Calculated properties

Q: What does GGA-PBE give for TaWMoP3 (P-6, no. 174)?
A: The near-Fermi-level density of states (DOS, window half-width ≈ 0.2 eV) is 0.321 states/eV per atom.

Task: estimate the WC result for B2 YZn (Pm-3m, no. 221).
Answer: near-Fermi-level density of states (DOS, window half-width ≈ 0.2 eV) 1.158 states/eV per atom and mean carrier speed at the Fermi energy 2.869 10⁵ m/s

Q: What does r²SCAN give for fluorite-type cobalt disilicide (Fm-3m, no. 225) (ε_[001] = +1.5%, uniaxial)?
A: The near-Fermi-level density of states (DOS, window half-width ≈ 0.2 eV) is 0.324 states/eV per atom, the mean carrier speed at the Fermi energy is 7.806 10⁵ m/s, the ħω_p (directional average) is 6.509 eV, the ab-plane unscreened plasma frequency is 6.458 eV, the bare c-axis plasma frequency ω_p,c is 6.610 eV and the orientationally averaged ρλ figure of merit is 9.416 10⁻¹⁶ Ω m².
When unstrained CoSi2 (Fm-3m) is measured, the plasma energy is 5.8 eV (optical).

Task: estimate the GGA-PBEsol result for B1 hafnium monocarbide (-1% isotropic strain within the (001) plane).
Answer: near-Fermi-level density of states (DOS, window half-width ≈ 0.2 eV) 0.144 states/eV per atom, ħω_p (directional average) 3.504 eV, ab-plane unscreened plasma frequency 3.489 eV, bare c-axis plasma frequency ω_p,c 3.534 eV, orientationally averaged ρλ figure of merit 28.20 10⁻¹⁶ Ω m² and in-plane ρ_0 × λ (⊥ c) 28.90 10⁻¹⁶ Ω m²

Task: estimate the r²SCAN result for VZn3 (Pm-3m, no. 221) (under an applied pressure of 2 GPa).
Answer: near-Fermi-level density of states (DOS, window half-width ≈ 0.2 eV) 0.450 states/eV per atom and mean carrier speed at the Fermi energy 3.940 10⁵ m/s

Task: estimate the GGA-PBEsol result for α-tantalum metal.
Answer: near-Fermi-level density of states (DOS, window half-width ≈ 0.2 eV) 1.304 states/eV per atom, mean carrier speed at the Fermi energy 6.130 10⁵ m/s, ħω_p (directional average) 9.081 eV and orientationally averaged ρλ figure of merit 4.131 10⁻¹⁶ Ω m²
As measured, it has a plasma energy of 6.2 eV.

Q: What does r²SCAN give for AlB2-type scandium diboride?
A: The near-Fermi-level density of states (DOS, window half-width ≈ 0.2 eV) is 0.281 states/eV per atom, the mean carrier speed at the Fermi energy is 6.309 10⁵ m/s, the ħω_p (directional average) is 5.578 eV, the ab-plane unscreened plasma frequency is 5.699 eV, the bare c-axis plasma frequency ω_p,c is 5.328 eV and the orientationally averaged ρλ figure of merit is 10.59 10⁻¹⁶ Ω m².

Task: estimate the GGA-PBEsol result for α-MoB2 (P6/mmm) (at 10 GPa).
Answer: near-Fermi-level density of states (DOS, window half-width ≈ 0.2 eV) 0.467 states/eV per atom, mean carrier speed at the Fermi energy 6.748 10⁵ m/s, Hill-averaged shear modulus G_H 184.6 GPa, Young's modulus (Voigt–Reuss–Hill average) 472.9 GPa, elastic stiffness c11 667.8 GPa and elastic stiffness c12 166.7 GPa
In experiments on MoB2 (phase not stated) at ambient pressure, the Young's modulus is 569 GPa.

Task: estimate the WC result for GaIn2 (Fm-3m).
Answer: near-Fermi-level density of states (DOS, window half-width ≈ 0.2 eV) 0.522 states/eV per atom

Q: What does GGA-PBEsol give for HfNbCN (P3m1, no. 156)?
A: The near-Fermi-level density of states (DOS, window half-width ≈ 0.2 eV) is 0.177 states/eV per atom, the mean carrier speed at the Fermi energy is 4.819 10⁵ m/s, the Hill-averaged shear modulus G_H is 164.9 GPa, the Young's modulus (Voigt–Reuss–Hill average) is 415.9 GPa, the elastic stiffness c11 is 550.6 GPa and the elastic stiffness c12 is 171.8 GPa.

Task: estimate the GGA-PBEsol result for C54 titanium disilicide (under an applied pressure of 4 GPa).
Answer: near-Fermi-level density of states (DOS, window half-width ≈ 0.2 eV) 0.356 states/eV per atom, ħω_p (directional average) 5.221 eV and orientationally averaged ρλ figure of merit 11.99 10⁻¹⁶ Ω m²
As measured, TiSi2 (Fddd) at ambient pressure has a plasma energy of 4.2 eV (optical).

Q: What does GGA-PBE give for hcp lutecium?
A: The near-Fermi-level density of states (DOS, window half-width ≈ 0.2 eV) is 1.732 states/eV per atom and the mean carrier speed at the Fermi energy is 2.895 10⁵ m/s.

Q: What does GGA-PBE give for Mg3N (P6322)?
A: The near-Fermi-level density of states (DOS, window half-width ≈ 0.2 eV) is 0.414 states/eV per atom.

Q: What does DFT-LDA give for rock salt lanthanum monoantimonide (Fm-3m, no. 225) ((001) biaxial strain, ε_∥ = -3%, ε_⊥ = 0)?
A: The near-Fermi-level density of states (DOS, window half-width ≈ 0.2 eV) is 0.178 states/eV per atom, the mean carrier speed at the Fermi energy is 5.688 10⁵ m/s, the strain energy E_s is 35.53 meV/atom and the ⟨σ_∥⟩ (tension positive) is -6.220 GPa.

Task: estimate the GGA-PBEsol result for CaCu2Si2 (I4/mmm, no. 139).
Answer: near-Fermi-level density of states (DOS, window half-width ≈ 0.2 eV) 0.301 states/eV per atom, Hill-averaged shear modulus G_H 59.11 GPa, Young's modulus (Voigt–Reuss–Hill average) 148.7 GPa, elastic stiffness c11 188.4 GPa, elastic stiffness c12 30.67 GPa and elastic stiffness c13 75.11 GPa

Q: What does DFT-LDA give for BaAl2Si2 (I4/mmm)?
A: The near-Fermi-level density of states (DOS, window half-width ≈ 0.2 eV) is 0.255 states/eV per atom.